Computed values

W3S2Se4 (P3m1), +1.5% uniaxial strain along [11-20] by HSE06+D3 -> avg. transverse strain ε_T -0.249 %
hexagonal dipalladium silicide, under uniaxial strain of -1.5% in the [11-20] direction by r2SCAN meta-GGA -> avg. transverse strain ε_T 0.688 %
tetragonal Ba2TiSnO6 (P4/mmm), under uniaxial strain of -0.75% in the [001] direction by r2SCAN meta-GGA -> avg. transverse strain ε_T 0.194 %
hexagonal Zr3Co2Cu3 (P-62m), under uniaxial strain of -2.25% in the [0001] direction by r2SCAN meta-GGA -> avg. transverse strain ε_T 0.892 %
hexagonal silicon dioxide (SiO2) (P6322), under uniaxial strain of -3% in the [1-100] direction by HSE06 hybrid DFT (remark: doubtful: the cells may differ in a second way, such as a distortion that only some of them made, so their differences needn't come from the stated change) -> avg. transverse strain ε_T -0.683 %
tetragonal EuAgTeF (P4/nmm), under uniaxial strain of -1.5% in the [110] direction by DFT (PBEsol) -> avg. transverse strain ε_T 0.569 %
Pd2BiTe (P-6m2), +1.2% uniaxial strain along [1-100] by r2SCAN meta-GGA -> avg. transverse strain ε_T -0.477 %
rhombohedral Hg2Zn3S5 (R3m), under uniaxial strain of -3% in the [1-100] direction by HSE06 hybrid DFT -> avg. transverse strain ε_T 0.966 %
trigonal Ta2Mo2CN3 (P3m1), under uniaxial strain of +1% in the [0001] direction by r2SCAN meta-GGA -> avg. transverse strain ε_T -0.239 %
InBi (P4/nmm), -2% uniaxial strain along [110] by r2SCAN meta-GGA -> avg. transverse strain ε_T 1.075 %
trigonal PbMn2Cl6 (P-31m), under uniaxial strain of +2% in the [0001] direction by DFT (PBEsol) -> avg. transverse strain ε_T -0.614 %
trigonal Ti3IrCo2 (P-3m1), under uniaxial strain of +1% in the [1-100] direction by DFT (PBEsol) -> avg. transverse strain ε_T -0.340 %
tetragonal Mg2SnSiN4 (I-42m), under uniaxial strain of +0.5% in the [001] direction by HSE06 hybrid DFT -> avg. transverse strain ε_T -0.155 %
tetragonal V7Ru (I4/mmm), under uniaxial strain of -4.5% in the [001] direction by r2SCAN meta-GGA -> avg. transverse strain ε_T 1.562 %
hexagonal HfTiP (P-62m), under uniaxial strain of -0.5% in the [11-20] direction by r2SCAN meta-GGA -> avg. transverse strain ε_T 0.134 %
tetragonal MgHgGe2P4 (I-4), under uniaxial strain of -1.2% in the [001] direction by HSE06 hybrid DFT -> avg. transverse strain ε_T 0.418 %
rhombohedral Bi4Se3Te3 (R3m), under uniaxial strain of +2.4% in the [11-20] direction by HSE06+D3 -> avg. transverse strain ε_T -0.788 %
trigonal TaW3S7Te (P3m1), under uniaxial strain of +3% in the [11-20] direction by r2SCAN+D3(BJ) -> avg. transverse strain ε_T -0.579 %
rhombohedral Cu5Ge (R32), under uniaxial strain of +0.75% in the [11-20] direction by r2SCAN meta-GGA -> avg. transverse strain ε_T -0.269 %
rhombohedral LaAlS3 (R-3c), under uniaxial strain of -3% in the [1-100] direction by HSE06 hybrid DFT -> avg. transverse strain ε_T 1.501 %
trigonal Pb5SnS3Te3 (P3m1), under uniaxial strain of +2.4% in the [0001] direction by HSE06 hybrid DFT -> avg. transverse strain ε_T -0.630 %
L12 TiCo3 (Pm-3m), +1.6% uniaxial strain along [111] by DFT (PBEsol) (remark: doubtful) -> avg. transverse strain ε_T -0.368 %
rhombohedral Pb7SSe5Te (R3m), under uniaxial strain of -1.5% in the [0001] direction by r2SCAN meta-GGA -> avg. transverse strain ε_T 0.509 %
Hf5Mn4Cu (P4/mmm), +2.4% uniaxial strain along [110] by DFT (PBEsol) -> avg. transverse strain ε_T -0.831 %